Computed values

TPSS run on InPS4 [I-4] finished: direction-averaged hole mass mh (harmonic mean) = 0.944 m_0
DFT-LDA run on hexagonal lithium peroxide (remark: doubtful) finished: direction-averaged hole mass mh (harmonic mean) = 2.662 m_0
DFT (PBE) run on LiBiTi2O6 [R3], -1% biaxial strain in the (0001) plane (remark: doubtful) finished: direction-averaged hole mass mh (harmonic mean) = 1.982 m_0
r2SCAN meta-GGA run on In2Al4Sb3As3 [Cm] (remark: doubtful) finished: direction-averaged hole mass mh (harmonic mean) = 0.358 m_0
PBE+D3 run on BiSbSe2Te [R3m] finished: direction-averaged hole mass mh (harmonic mean) = 0.124 m_0
PBE+D3(BJ) run on In2SeS [R3m] finished: direction-averaged hole mass mh (harmonic mean) = 0.170 m_0
DFT-LDA run on Y3BiO4Se2 [Amm2], +0.5% biaxial strain in the (010) plane (remark: doubtful: the k-points may have missed a band edge, or a crossing of bands) finished: direction-averaged hole mass mh (harmonic mean) = 0.692 m_0
r2SCAN meta-GGA run on LiLaW2Se8 [I-4] finished: direction-averaged hole mass mh (harmonic mean) = 1.023 m_0
rev-vdW-DF2 run on KBiZr2O6 [Pmm2], +3.6% uniaxial strain along [010] (remark: doubtful) finished: direction-averaged hole mass mh (harmonic mean) = 1.925 m_0
GLLB-SC run on InAl2PAs2 [I-4m2] finished: direction-averaged hole mass mh (harmonic mean) = 0.260 m_0
SCAN run on Cu2GeO2 [C2/c] (remark: doubtful) finished: direction-averaged hole mass mh (harmonic mean) = 1.412 m_0
r2SCAN meta-GGA run on VCoSi [F-43m] (remark: doubtful) finished: direction-averaged hole mass mh (harmonic mean) = 0.720 m_0